DFT results

compound & space group & case & method & remark & result \\
\hline
polar orthorhombic (Pca21) Hf0.5Zr0.5O2 with Sr on 6.25% of the cation sites and compensating vacancies on 3.12% of the O sites & - & film orientation (001), biaxial strain 0%, alloy model: one Hf15Zr15Sr2O62 SQS, domain state: single, tensor axes: 1 = long axis, 3 = P direction from the fluorite reference & r2SCAN+rVV10 & - & clamped-ion piezoelectric constant e33 0.54 C/m²; internal-strain part of the piezoelectric constant e33 -2.01 C/m²; clamped-ion elastic constant C33 413 GPa \\
the reaction CHCHCHCHCHO* → CHCHCCHCHO* + H* on Ru(0001) & - & - & r2SCAN+rVV10//rev-vdW-DF2 & not checked against measurements & reaction energy (each species adsorbed separately) -0.37 eV \\
low-density a-InGaZnO4 model with ρ = 4.75 g·cm⁻³ & - & Zn atom (neighbours O at 1.91, 1.96, 1.96 and 2.19 Å; nearest metal Ga at 2.69 Å; 2.92 Å from the defect) at an O vacancy (charge +1; the missing O was bonded to 1 In, 1 Ga and 2 Zn; nearest metals Zn at 2.1 Å, Ga at 2.2 Å, In at 2.4 Å, Zn at 2.9 Å and Zn at 2.9 Å) & HSE06 on r2SCAN geometries & not checked against measurements; a learned potential made the glass; the isotropic part lacks core polarization; this form is never the stable one in HSE06 & isotropic ⁶⁷Zn hyperfine coupling 17.5 MHz; principal ⁶⁷Zn hyperfine value (smallest in size) 16.3 MHz; principal ⁶⁷Zn hyperfine value (middle in size) 16.9 MHz; principal ⁶⁷Zn hyperfine value (largest in size) 19.3 MHz \\
one Pt atom on defect-free freestanding single-layer InSe & - & - & HSE06+rVV10 on r2SCAN+rVV10 geometries & the same calculation in r2SCAN+rVV10 missed its lab check & binding energy (at its deepest site, against the free atom, positive if bound) 5.38 eV; energy relative to the free atom (at the transition state for passing through) -3.39 eV \\
the aqueous cleavage of the In-O bond of In(OH)2(H2O)-OGa(OH)2(H2O) (a cluster model of an oxide of In, Ga, Zn or Sn, such as IGZO or ITO) by oxalic acid & - & 3 further explicit waters, etchant at 1 mol/L, a path on which the metal first binds the new group & PBE0-D3(BJ)/SMD//B3LYP-D4 & this method missed its lab check; includes the metal's uptake of water; the metal may hold too few waters; forms with a further bridge, which can be much lower, were left out & Gibbs energy of the reactant complex relative to the separated reactants (25 °C) -24.6 kJ/mol; Gibbs energy of the first transition state relative to the separated reactants (In-O forms, 25 °C) -0.3 kJ/mol; Gibbs energy of the first intermediate relative to the separated reactants (with the bond whole and a new group other than water on the metal, 25 °C) -53.3 kJ/mol; Gibbs energy of the second intermediate relative to the separated reactants (with the bond whole and a new group other than water on the metal, 25 °C) -105.3 kJ/mol; Gibbs energy of the third transition state relative to the separated reactants (In-O breaks, 25 °C) -41.8 kJ/mol; Gibbs energy of the product complex relative to the separated reactants (25 °C) -76.9 kJ/mol \\
amorphous SiO2 with 4.1 OH per nm² & - & TiCl4 adsorbed on a full inhibitor layer of bis(dimethylamino)dimethylsilane (bound by SiMe2(NMe2)2 + H* → SiC4H12N* + C2H7N; 2.1 per nm²), 1.45 nm² cell & transition-state theory on HSE06-D3(BJ)//r2SCAN+rVV10 & not checked against measurements; one patch of a glass that a learned potential made; the slab has a lower form; with estimated vibrations & Arrhenius activation energy of molecular desorption (250 °C) 0.62 eV; log10 of the rate constant of molecular desorption in s⁻¹ (150 °C) 10.0; log10 of the rate constant of molecular desorption in s⁻¹ (250 °C) 11.4; log10 of the rate constant of molecular desorption in s⁻¹ (350 °C) 12.4 \\
aqueous protolysis reaction [Ga(C3H4N2)(H2O)5]³⁺ ⇄ [Ga(C3H4N2)(OH)(H2O)4]²⁺ + H⁺ & - & ligand, in any protonation state: pyrazole & ωB97M-V/SMD//B3LYP-D4 with 12 explicit outer waters & this method missed its lab check; the method's mean absolute error on like measurements is 1.6 log units & pKa at 25 °C 2.5; standard Gibbs energy of reaction at 25 °C 14.2 kJ/mol \\
ZnHCl···Al(CH3)2Cl product complex formed by gas-phase ligand exchange between ZnCl2 and AlH(CH3)2 & - & 2S+1 = 1 & ωB97X-D3(BJ) & - & entropy at 298 K and 1 bar relative to the separated reactants -156.7 J/(mol K); Cl-Al distance (additional bond between the two reactants) 2.30 Å; Cl-Al Mayer bond order (additional bond between the two reactants) 0.58; total Hirshfeld charge on the first reactant's atoms 0.11 e \\
bare tungsten(110) & - & reaction [C8H20NSi]* + Hf(NMe2)4 → NMe2* + [C8H20NSi]Hf(NMe2)3* (Hf(NMe2)4 = tetrakis(dimethylamido)hafnium) at a full inhibitor layer of butyl(dimethylamino)dimethylsilane (bound by SiMe2(nBu)(NMe2) → SiC8H20N* + ½ H2; 2.0 per nm²), less one molecule per cell,, surface cell area 1.48 nm² & rev-vdW-DF2//r2SCAN+rVV10 & not checked against measurements & reaction energy (from the separated reactants to the adsorbed products) -0.17 eV \\
cubic diamond (C) & - & arsenic in an interstitial position, charge state +2, 1 unpaired electron & DFT-PBEsol & from a small supercell, whose images affect the defect strongly & distance from As to C (the 4th nearest C) 1.78 Å; stretching force constant between As and C (the 4th nearest C) 26.3 eV/Å² \\
PdAl2 & Fm-3m & (001) top surface, current in that plane and perpendicular to [110], single crystal with fully diffuse surfaces & r2SCAN + a Boltzmann size-effect model & not checked against measurements; its bulk resistivity comes from a calculation that missed its lab check & square-wire resistivity at 295 K (5 nm wide) 23.1 μΩ cm; square-wire resistivity at 295 K (10 nm wide) 14.4 μΩ cm; square-wire resistivity at 295 K (20 nm wide) 10.0 μΩ cm \\
Ru-Ti compound RuTi & Pm-3m & cobalt on the ruthenium site & RPBE on r2SCAN geometries & - & magnetic moment of Co 1.00 μB \\
argon–selenium neutral-atom pair in isolation & - & lowest state identified, atoms colliding head-on, vs. initial relative kinetic energy & scalar-relativistic PBE0 & not checked against measurements & distance of closest approach (at 1000 eV) 0.527 Å; distance of closest approach (at 3000 eV) 0.3533 Å \\
bare hexagonal La2O3(0001) & - & surface O atom (bonded to 3 La, and to Hf of the adsorbate; 0.5 Å above the adsorbate-free surface's top heavy atom) beside the adsorbed product of the step Hf(NMe2)4 → Hf(NMe2)3* + NMe2*, coverage 0.83 per nm² & r2SCAN+rVV10 & the product may have lower forms & shortest bond length O-La 2.37 Å; longest bond length O-La 2.50 Å; bond length O-Hf (to the adsorbate) 2.19 Å \\
rutile TiO2 & - & (101) film strained 50% of the way to the lattice of MoO2, space group P1, the ideal rutile cell's axes & DFT-PBEsol & the same calculation in r2SCAN+rVV10 missed its lab check; r2SCAN+rVV10 missed a lab check of how strain shifts anatase's soft mode; undoped rutile TiO2 comes out much too soft & soft-mode frequency along a 92 cm-1; soft-mode frequency along b 103 cm-1; soft-mode frequency along c 92 cm-1; soft-mode share of the ionic permittivity along a 0.35; soft-mode share of the ionic permittivity along b 0.39; soft-mode share of the ionic permittivity along c 0.77 \\
Al(CH3)2* + TiCl4* -> Al(CH3)2Cl* + TiCl3* on γ-TiAl(110) with Al termination & - & - & r2SCAN+rVV10//rev-vdW-DF2 & the same calculation in rev-vdW-DF2 missed its lab check; the energy of spin polarization is rev-vdW-DF2's; only an estimate, as no saddle converged; the slab's lower magnetic state isn't used & activation barrier from the separately adsorbed reactants 0.37 eV \\
gas-phase reaction Zr(NMe2)3(NEt2) → ZrH(NMe2)3 + EtN=CHMe & - & - & CCSD(T)//PBE0-D3(BJ) & not checked against measurements; the saddle lies below the separated products & activation enthalpy at 298 K (one step) 152.6 kJ/mol \\
Si DB (Si_3 back-bonded) near SiO2/Si0.75Ge0.25(001), with Si0.75Ge0.25 strained to Si & - & 0.8 Å into the Si0.75Ge0.25 from interface 2, total charge 0, reaction: Si-H → bare Si + H on a nearby anion & DFT-HSE06 & one path at one site in one model; this method missed its lab check & forward barrier 2.80 eV; reverse barrier 0.09 eV; reaction energy (final less initial state) 2.71 eV \\
otherwise H-passivated Si(110) surface & - & reaction SiH2Cl2(g) → SiH2Cl* + Cl* (dissociative adsorption) at two top atoms that surface each other across a trough (bare Si and bare Si), 1.25 nm² supercell & transition-state theory on rev-vdW-DF2//r2SCAN+rVV10 & r2SCAN+rVV10 missed its lab check on barriers; a lower path may exist & log10 of the rate constant of crossing the barrier in s⁻¹ (from the adsorbed state, 800 °C) 10.9 \\
clean TiN(100) surface & - & reaction MoO2Cl2 → MoO2Cl* + Cl* at a full inhibitor layer of 1,2,4-triazole (bound by triazole → C2H2N3* + ½ H2; 5.6 per nm²), surface cell area 1.78 nm² & rev-vdW-DF2//r2SCAN+rVV10 & not checked against measurements & transition-state energy (relative to the separated reactants) 1.08 eV; shift of the transition-state energy by the inhibitor (inhibited less uninhibited surface, each at its best site) 4.33 eV; reaction energy (from the separated reactants to the adsorbed products) -0.26 eV \\
gas-phase dissociative electron attachment e⁻ + Zn(allyl)Cl → Zn(allyl) + Cl⁻ & - & - & PBE0-D3(BJ)//ωB97X-D3(BJ) & not checked against measurements & thermochemical threshold energy at 0 K 0.94 eV \\
one Ru atom on free-standing pristine graphene, at 4% biaxial tension & - & at the transition state for passing through & r2SCAN+rVV10 & - & distance from the sheet's mid-plane 0.00 Å; Bader charge of Ru 0.85 e; Hirshfeld moment of Ru 0.00 μB; net spin moment 0 μB; shortest Ru-C distance 1.92 Å; deformation energy of the sheet 12.43 eV \\
freestanding HfO2 membrane with (001) faces and 6 cation layers, derived from the polar oIII polymorph (Pca2_1) & - & [001] polar axis, two-sided H2O adsorption, 1 per side per 26 Å² cell, sides defined by the as-cut polarization & one-shot HSE06 on r2SCAN+rVV10 orbitals and geometries & not checked against measurements & energy of the crystal that it was cut from relative to the bulk monoclinic (P21/c) phase 71.9 meV per cation \\
Cu2O(100) with a bridging OH density of 5.6 nm⁻², as a model of the native oxide on Cu & - & reaction HfCpCl3 → Hf(C5H5)Cl2* + Cl* (with one of the surface's OH pulled off it and onto the Hf, so that the unit has no bond to the surface; HfCpCl3 = trichloro(cyclopentadienyl)hafnium), A = 1.43 nm², P = 10 Pa & transition-state theory on r2SCAN+rVV10 & this method missed its lab check on sticking probabilities; a product has no bond to the surface, and might desorb; an approximate top, which may be no true saddle; includes a rearrangement of the surface; the product can fall back, so it assumes a further step that takes 1 s; with estimated vibrations & log10 of the net rate per site in s⁻¹, ignoring competing reactions (150 °C) 0.1; log10 of the net rate per site in s⁻¹, ignoring competing reactions (250 °C) -0.7; log10 of the net rate per site in s⁻¹, ignoring competing reactions (350 °C) -2.7; log10 of the net rate per site in s⁻¹, ignoring competing reactions (450 °C) -4.2 \\
CCO* dissociation to C2* + O* at the (110) surface of molybdenum & - & - & rev-vdW-DF2 & not checked against measurements & reaction energy (each species adsorbed separately) -2.17 eV \\
perovskite SrTiO3 with 3 Sr replaced by Ba in a supercell of 4 formula units & - & lowest arrangement found, (110) film at 0% biaxial strain, space group Pm, pseudocubic axes a ≤ b & PBEsol on r2SCAN+rVV10 geometries & not checked against measurements; for one orientation of the dopants & mean Born effective charge of Ba along a 2.78 e; mean Born effective charge of Ba along b 2.78 e; mean Born effective charge of Ba along c 2.77 e; mean Born effective charge of Sr along a 2.60 e; mean Born effective charge of Sr along b 2.60 e; mean Born effective charge of Sr along c 2.61 e \\
the aqueous cleavage of the Sb-O bond of Sb(OH)2-OSb(OH)2 (a cluster model of the native oxide of a III-V compound of Sb) by HF with H3O⁺ & - & 3 further explicit waters, etchant at 1 mol/L, its parts already together, associative path & r2SCAN-D4/SMD//B3LYP-D4 & this method missed its lab check; the change with temperature is unreliable; rough, as its top isn't a saddle & log10 of the Eyring rate per bond in s⁻¹ (80 °C, 1 mol/L of preassociated etchant) 7.8 \\
β-Si3N4 & - & phosphorus on the silicon site, q = -1, P relaxed off-site to a vacancy–interstitial-like geometry, no electron–phonon scattering, defect density 1e20 cm⁻³, isotropic average & HSE06 (partly with r2SCAN force constants) + T-matrix and Boltzmann transport & the same calculation in r2SCAN missed its lab check on dopants that give free carriers; the defect's scattering is probably a little low; this method makes the pure crystal's conductivity far too high; a defect's relative effect may be much too large & reduction of the lattice thermal conductivity at 300 K 45 % \\
SiO2/Si(001) system with nitrogen incorporation & - & Si atom (bonded to 1 H at 1.63 Å, 1 O at 1.64 Å and 2 Si at 2.33 Å; bonded to the added H; 1.3 Å into the Si from the interface) at a regular Si-Si bond with added H (charge +1; 1.2 Å into the Si from the interface) in a stack & HSE06 ΔSCF & atoms' shifts narrowly missed their lab check; one small model of the interface; the frozen core made Si's shifts 12% too large in test molecules & core-level Si 2p binding-energy shift (relative to the mean line inside the Si without the defect) 2.14 eV \\
bare platinum(111) & - & reaction MoCl5 → MoCl4* + Cl* at a full inhibitor layer of acetic acid (bound by AcOH → C2H3O2* + ½ H2; 7.2 per nm²), A = 1.67 nm², P = 10 Pa & transition-state theory on rev-vdW-DF2//r2SCAN+rVV10 & not checked against measurements; a surface atom is drawn up, over an unknown barrier; an inhibitor lifts off the surface, over an unknown barrier; an unconfirmed saddle; each molecule is taken to wait as the bound ion; includes a rearrangement of the surface; the adsorbed precursor is ionized, so this holds only at about one per cell; the inhibitors move aside, over an unknown barrier; the product can fall back, so it assumes a further step that takes 1 s; with estimated vibrations & log10 of the net rate per site in s⁻¹, ignoring competing reactions (250 °C) -16.1; log10 of the net rate per site in s⁻¹, ignoring competing reactions (400 °C) -15.6; log10 of the net rate per site in s⁻¹, ignoring competing reactions (550 °C) -15.2 \\
gas-phase reaction InCl2(NEt2) → InCl2(NHEt) + C2H4 & - & - & transition-state theory on CCSD(T)//PBE0-D3(BJ) & not checked against measurements & log10 of the high-pressure rate constant in s⁻¹ (200 °C) -16.0; log10 of the high-pressure rate constant in s⁻¹ (300 °C) -10.8; log10 of the high-pressure rate constant in s⁻¹ (400 °C) -7.2 \\
CH3CH* + O* → CH3C* + OH* step on the (111) surface of Cu & - & - & rev-vdW-DF2 & not checked against measurements & reaction energy (each species adsorbed separately) -0.39 eV \\